Computed values

| formula | functional | remark | result |
|---|---|---|---|
| monoclinic Pt3Si(11-1) covered by body-centered tetragonal In(101) | r²SCAN+rVV10 | - | work of interfacial separation 2.52 J/m2; d_min (film–substrate) 2.71 Å; contact potential difference Φ(In) − Φ(Pt3Si) -1.40 eV |
| orthorhombic PbZrO3(011) covered by rhombohedral NiS(11-20) | r²SCAN+rVV10 | this method failed a lab check: work of separation | work of interfacial separation 0.849 J/m2 |
| Al0.5Ga0.5As0.4375Sb0.5625/AlAsSb (Sb content 25%) heterojunction grown on InP(001) | HSE06 + SOC | - | valence band discontinuity ΔEv (positive if higher in Al0.5Ga0.5As0.4375Sb0.5625) 0.454 eV; calculated band gap Eg of AlAs0.75Sb0.25 1.50 eV |
| rhombohedral YOF(0001) covered by cubic GaN(111)A | r²SCAN+rVV10 | - | work of interfacial separation 1.16 J/m2; d_min (film–substrate) 1.91 Å; dipole-induced potential shift at the interface 1.51 eV |
| cubic BN(110) covered by half-Heusler LiZnP(110) | r²SCAN+rVV10 | - | work of interfacial separation 0.128 J/m2; d_min (film–substrate) 1.93 Å; dipole-induced potential shift at the interface -1.10 eV |
| monoclinic Gd3BiO3(100) deposited on tetragonal BaTiO3(100) | r²SCAN+rVV10 with HSE06 band edges | 4f levels left out | valence band discontinuity ΔEv (positive if higher in Gd3BiO3) 4.13 eV; conduction band discontinuity ΔEc (positive if higher in Gd3BiO3) 1.46 eV |
| hexagonal MoS2(0001) contacted by tetragonal Zr2Ni(101) | r²SCAN+rVV10 with HSE06 band edges | this method failed a lab check: a barrier's change between two metals on one substrate | n-type Schottky barrier height 0.615 eV; p-type Schottky barrier height 0.831 eV |
| Ga(010) contact to phosphorene monolayer | r²SCAN+rVV10 | the sheet didn't stay whole | rigid work of separation 1.21 J/m2; interfacial spacing 2.41 Å; contact work function 4.88 eV; vacuum level shift on adding the 2D layer -0.0391 eV |